Q: What does LDA give for PbZnTe2 in P3m1?
A: The average volume per atom is 34.7 Å³ per atom.

Task: estimate the PBEsol result for SbN3 in R3.
Answer: average volume per atom 12.7 Å³ per atom

Task: estimate the HSE06 result for Ti2MoPt in P4/mmm.
Answer: wavenumber of the lowest-lying optical phonon at the Brillouin zone centre (negative if imaginary) 115.1 cm-1

Experimentally, unstrained Al5 W1 (δ, hexagonal, P63) has a density of 5.71 g/cm³ (X-ray).
Q: What does r²SCAN give for Al5 W1 in R32 (ε_biax = -1% in the (10-10) plane)?
A: The c is 12.99 angstrom, the theoretical density is 5.914 g/cm³, the average nearest-neighbour interatomic distance is 2.692 angstrom, the minimum distance from W to its nearest neighbors is 2.694 angstrom, the longest W–X distance (X = first-shell neighbor) is 2.846 angstrom and the lattice strain perpendicular to the (10-10) planes is 0.668 %.

Q: What does PBEsol give for Mg3 S1 Se3 Sn1 in Cm?
A: The directional harmonic mean hole mass ⟨1/mh*⟩⁻¹ is 0.458 mₑ.

Q: What does PBEsol+DMFT give for Mn3Si in Pm-3n (on the lattice of Mo3Si)?
A: The largest long-lived d-shell local moment in the paramagnetic state is 3.133 Bohr magnetons and the maximum equal-time d-shell moment is 3.403 Bohr magnetons.

Q: What does PBEsol give for Au1 Cr1 Mg2 N1 in P4/mmm (remark: not the ground state)?
A: The theoretical density is 7.395 g/cm³, the average nearest-neighbour interatomic distance is 2.186 angstrom, the length of lattice vector a is 4.321 angstrom, the c is 3.747 angstrom and the average distance from the Mg site to its 2 nearest neighbors is 2.161 angstrom.

Task: estimate the rVV10 result for Sb1 Sc1 Se1 Te2 in R3m (remark: doubtful).
Answer: conduction-band effective mass 0.77 mₑ